Calculated properties

When Cd4S3Se (space group Pmn21) is calculated with HSEsol, the calculated band gap is 1.9 eV.
When IInO6Sr (space group P-31c) is calculated with HSE06, the calculated band gap is 4.2 eV.